Calculated properties

crystal & space group & system & functional & remark & result \\
\hline
CoSrOSe & P6$_3$mc, No. 186 & calculated at 600 K & DFT (r2SCAN) & - & v$_{median}$ of heat carriers along the axis of smallest κ 1.8 km/s; κ-weighted median phonon lifetime for transport along the least conductive direction 5.3 ps \\
In$_6$Ba$_4$O$_{13}$ & Iba2, No. 45 & - & DFT (r2SCAN) & signs depend on the cell's orientation & piezoelectric strain coefficient d$_{15}$ 1.2 pC/N; piezoelectric strain coefficient d$_{24}$ -8.2 pC/N; piezoelectric strain coefficient d$_{31}$ 1.6 pC/N; piezoelectric strain coefficient d$_{32}$ -4.8 pC/N; piezoelectric strain coefficient d$_{33}$ 3.1 pC/N \\